DFT results

1. a-InGaZnO4 obtained at a quenching rate of 270 K ps⁻¹, O atom (bonded to 2 Ga and 1 Zn; 3.45 Å from the defect) at an O vacancy holding one H (charge +1; as H on metal; the missing O was bonded to 2 In and 1 Zn; nearest metals Zn at 1.9 Å, In at 2.1 Å, In at 2.3 Å, Ga at 3.2 Å and Ga at 3.3 Å): HSE06 on r2SCAN geometries (remark: such values missed their lab check; a learned potential made the glass) electric quadrupole coupling constant C_Q of the O-17 nucleus 5.78 MHz